CdCu2SrCl6 [P312]; r2SCAN+D3; volume 24.7 Å³ per atom
AlCs2As3O12 [R-3m]; DFT-r2SCAN; volume 12.7 Å³ per atom
AgPd2H2 [P-3m1]; DFT-r2SCAN; volume 11.1 Å³ per atom
AlNb2Sb3 [P-4m2]; DFT-r2SCAN; volume 20.5 Å³ per atom